Calculated properties

Y3Ta2N5O2 [I4/mmm, no. 139], at 15 GPa; LC-ωPBE; computed smallest direct gap 6.658 eV
Hf2MnIr2NiAl2 [P-4m2]; PBEsol; computed band gap 0.0 eV
magnesium zinc mercury telluride MgZn2Hg2Te5 [Cm, no. 8]; WC; electron effective mass 0.06 electron masses
Hg3SnSe3Te [Amm2]; N12; density of states within about 0.2 eV of the Fermi level 0.288 states/eV per atom
CaSnC2O6 [R-3, no. 148]; PBEsol; median energy of the optical transitions 7.142 eV
intermetallic BaIrCu2 [R-3m, no. 166], on the lattice of BaNiCu2; PET-OMat-S (machine-learned potential); elastic constant C44 8.84 GPa; Poisson's ratio (Hill average) 0.367
Tm2PdPtSb2 [P-4m2]; PBEsol (remark: doubtful: the average over energy may be far from the value at the Fermi level itself, and can even change the other way); density of states within about 0.2 eV of the Fermi level 3.244 states/eV per atom
ordered Nb0.75Ta0.25Ti [P4/mmm, no. 123], on the lattice of Nb3TaMo4; r2SCAN; density of states within about 0.2 eV of the Fermi level 1.810 states/eV per atom